First-principles data

cubic Na3SbSe4 (#217) was studied in PET-OMat-S (machine-learned potential), where its bulk modulus K equals 17 GPa.

ordered Hf0.75Zr0.25N (#12) was studied in PET-OMat-S (machine-learned potential), where its bulk modulus K equals 249 GPa.

Within PET-OMat-S (machine-learned potential), ilmenite LiNbO3 is found to have a bulk modulus K of 79 GPa. In the lab, LiNbO3 (trigonal, R3c) shows a bulk modulus of 114.9 GPa (single crystal, 293 K, Hill average of single-crystal constants, adiabatic, resonance).

ordered Hg0.5Zn0.25Cd0.25Te (#121) was studied in SevenNet-l3i5 (machine-learned potential), where its bulk modulus K equals 36 GPa.